- amorphous In-Zn oxide (In:Zn = 5:1), O atom (neighbours In at 2.09 Å (which has 6 O), In at 2.09 Å (6 O), In at 2.13 Å (6 O)), defect-free, quenched sample 1, 1 eV broadening, energy scale calibrated to ZnO's measured peak: r2SCAN with a full core hole (remark: not checked against measurements; a learned potential made the glass) O K-edge σ$_{abs}$ at peak 1 of 2 0.91 Mb, O K-edge absorption cross section at the 2nd of 2 peaks 0.87 Mb
- amorphous Ga-Zn-O with Ga:Zn = 2:1, O atom (of a hydroxyl; neighbours Ga at 1.84 Å (which has 4 O), Ga at 1.92 Å (5 O); H at 0.993 Å; 0.99 Å from the defect) at interstitial H (charge +1; as a hydroxyl; nearest metals Ga at 2.3 Å, Ga at 2.4 Å, Ga at 2.6 Å, Ga at 3.3 Å and Ga at 3.3 Å), 1 eV broadening applied, energy calibrant: measured ZnO peak: r2SCAN with half a core hole (remark: not checked against measurements; a learned potential made the glass) O K-edge XANES peak cross-section (only peak) 1.56 Mb
- amorphous Ga-Zn oxide (Ga:Zn = 1:2), O atom (neighbours Ga at 1.86 Å (which has 4 O), Ga at 1.91 Å (5 O), Zn at 1.94 Å (4 O)), defect-free, quenched sample 6, 1 eV broadening, energy scale calibrated to ZnO's measured peak: LAK with a full core hole on r2SCAN geometries (remark: not checked against measurements; a learned potential made the glass) O K-edge σ$_{abs}$ at peak 1 of 2 1.17 Mb, O K-edge absorption cross section at the 2nd of 2 peaks 0.95 Mb
- amorphous In-Ga-Zn oxide (In:Ga:Zn = 1:4:1), O atom (neighbours Ga at 1.85 Å (which has 4 O), Zn at 1.97 Å (4 O), Ga at 2.09 Å (5 O), In at 2.21 Å (5 O)), defect-free, quenched sample 5, 1 eV broadening, energy scale calibrated to ZnO's measured peak: r2SCAN with half a core hole (remark: not checked against measurements; a learned potential made the glass) O K-edge σ$_{abs}$ at peak 1 of 2 1.27 Mb, O K-edge absorption cross section at the 2nd of 2 peaks 0.90 Mb
- a-In–Ga–Zn–O with cation ratio In:Ga:Zn = 4:1:1, O atom (neighbours In at 2.13 Å (which has 6 O), In at 2.14 Å (6 O), In at 2.21 Å (6 O)), non-defective cell, melt-quench realization 1, spectrum broadened by 1 eV, photon energies calibrated using the experimental ZnO peak: LAK with a full core hole on r2SCAN geometries (remark: not checked against measurements; a learned potential made the glass) O K-edge σ$_{abs}$ at peak 1 of 2 1.05 Mb, O K-edge absorption cross section at the 2nd of 2 peaks 0.80 Mb
- amorphous InGaZnO$_4$ with a low mass density of 4.75 g cm⁻³, O atom (neighbours In at 2.09 Å (which has 5 O), In at 2.12 Å (5 O), In at 2.15 Å (4 O); 2.46 Å from the defect) at an O vacancy (charge 0; the missing O was bonded to 3 In; nearest metals In at 1.7 Å, In at 1.9 Å, In at 2.0 Å, Zn at 3.1 Å and Zn at 3.4 Å), 1 eV broadening applied, energy calibrant: measured ZnO peak: r2SCAN with a full core hole (remark: not checked against measurements; a learned potential made the glass) O K-edge σ$_{abs}$ at peak 1 of 4 0.91 Mb, O K-edge absorption cross section at the 2nd of 4 peaks 0.68 Mb, O K-edge absorption cross section at the 3rd of 4 peaks 0.63 Mb, oxygen K-edge X-ray absorption cross section at peak 4 of 4 0.57 Mb
- amorphous Ga-Zn-O with Ga:Zn = 1:1, O atom (of a hydroxyl; neighbours Ga at 1.89 Å (which has 4 O), Ga at 1.92 Å (4 O); H at 0.982 Å; 0.98 Å from the defect) at interstitial H (charge +1; as a hydroxyl; nearest metals Ga at 2.4 Å, Ga at 2.5 Å, Ga at 2.6 Å, Zn at 2.9 Å and Zn at 3.1 Å), 1 eV broadening applied, energy calibrant: measured ZnO peak: LAK with a full core hole on r2SCAN geometries (remark: not checked against measurements; a learned potential made the glass; includes a lasting rearrangement of the glass) O K-edge σ$_{abs}$ at peak 1 of 2 1.52 Mb, O K-edge absorption cross section at the 2nd of 2 peaks 1.27 Mb
- amorphous In-Zn oxide (In:Zn = 1:1), O atom (neighbours Zn at 2.03 Å (which has 4 O), Zn at 2.03 Å (4 O), In at 2.12 Å (5 O), In at 2.21 Å (5 O)), defect-free, quenched sample 7, 1 eV broadening, energy scale calibrated to ZnO's measured peak: LAK with a full core hole on r2SCAN geometries (remark: not checked against measurements; a learned potential made the glass) O K-edge σ$_{abs}$ at peak 1 of 4 0.72 Mb, O K-edge absorption cross section at the 2nd of 4 peaks 0.82 Mb, O K-edge absorption cross section at the 3rd of 4 peaks 0.80 Mb, oxygen K-edge X-ray absorption cross section at peak 4 of 4 0.38 Mb
- amorphous In-Ga-O with In:Ga = 1:2, O atom (neighbours Ga at 1.86 Å (which has 4 O), Ga at 1.93 Å (4 O), Ga at 2.00 Å (5 O)), non-defective cell, melt-quench realization 6, spectrum broadened by 1 eV, photon energies calibrated using the experimental ZnO peak: r2SCAN with half a core hole (remark: not checked against measurements; a learned potential made the glass) O K-edge σ$_{abs}$ at peak 1 of 3 1.41 Mb, O K-edge absorption cross section at the 2nd of 3 peaks 1.14 Mb, O K-edge absorption cross section at the 3rd of 3 peaks 0.61 Mb
- amorphous In-Zn-O with In:Zn = 2:1, O atom (neighbours Zn at 2.07 Å (which has 4 O), In at 2.12 Å (4 O), In at 2.17 Å (6 O), In at 2.24 Å (6 O)), non-defective cell, melt-quench realization 1, spectrum broadened by 1 eV, photon energies calibrated using the experimental ZnO peak: r2SCAN with a full core hole (remark: not checked against measurements; a learned potential made the glass) O K-edge σ$_{abs}$ at peak 1 of 3 0.95 Mb, O K-edge absorption cross section at the 2nd of 3 peaks 0.93 Mb, O K-edge absorption cross section at the 3rd of 3 peaks 0.35 Mb
- a-In–Ga–Zn–O with cation ratio In:Ga:Zn = 2:3:1, O atom (neighbours Ga at 1.83 Å (which has 4 O), Ga at 1.92 Å (4 O), In at 2.36 Å (6 O), Zn at 2.42 Å (5 O)), non-defective cell, melt-quench realization 7, spectrum broadened by 1 eV, photon energies calibrated using the experimental ZnO peak: r2SCAN with half a core hole (remark: not checked against measurements; a learned potential made the glass) O K-edge σ$_{abs}$ at peak 1 of 3 1.14 Mb, O K-edge absorption cross section at the 2nd of 3 peaks 1.60 Mb, O K-edge absorption cross section at the 3rd of 3 peaks 0.66 Mb